{"compound": "BiAs2", "space_group": "C2/m", "method": "r²SCAN+rVV10", "theoretical band gap including spin-orbit coupling [eV]": 0.00}
{"compound": "Th2S5", "space_group": "Pbcn", "system": "selenium dopant on a sulfur site, 8d site (0.1, 0.4, 0.15)", "method": "r²SCAN with HSE06 band edges", "remark": "further charges may be stable", "(2+/0) charge transition level above the VBM [eV]": 0.14, "(2+/0) charge transition level below the CBM [eV]": 2.60, "(0/2−) charge transition level above the VBM [eV]": 2.60, "(0/2−) charge transition level below the CBM [eV]": 0.13}
{"compound": "Ge4P3", "space_group": "R-3m", "method": "r²SCAN+rVV10", "atomic volume [Å3/atom]": 18.0}
{"compound": "Bi3GaS6", "space_group": "Cmc21", "system": "Fe on Ga's site, in the growth that favours it most", "method": "r²SCAN+rVV10 with HSE06 band edges", "remark": "further charges may be stable", "energy of formation for net charge +3 with the electron chemical potential at the VBM [eV]": -0.72, "energy of formation for net charge +2 with the electron chemical potential at the VBM [eV]": -0.29, "energy of formation for net charge +1 with the electron chemical potential at the VBM [eV]": 0.12, "energy of formation for net charge 0 with the electron chemical potential at the VBM [eV]": 0.54, "energy of formation for net charge -1 with the electron chemical potential at the VBM [eV]": 2.14, "energy of formation for net charge -2 with the electron chemical potential at the VBM [eV]": 4.41}